| Crystal | Symmetry | System | Theory | Remark | Result |
|---|---|---|---|---|---|
| GaSb | - | (100) surface slab, thickness ≈ 14 Å | rSCAN | - | density of states N(E) averaged over approximately EF ± 0.2 eV 0.400 states/eV per atom |
| Ti2Mo2N3 | I4/mmm | (100) surface, 10.5 Å film | vdW-DF3-opt1 | - | density of states N(E) averaged over approximately EF ± 0.2 eV 0.534 states/eV per atom |
| Co | - | (0001) film, about 10 Å thick, with Ir for the outermost Co | DFT-PBEsol | - | density of states N(E) averaged over approximately EF ± 0.2 eV 1.116 states/eV per atom; spin polarization around the Fermi energy -13.00 %; maximum atom-resolved spin moment 1.651 μ_B |
| tetragonal LaSb(110) surface | P4/mmm, tetragonal | 14.6 Å thick | DFT (LDA) | doubtful | density of states N(E) averaged over approximately EF ± 0.2 eV 0.488 states/eV per atom |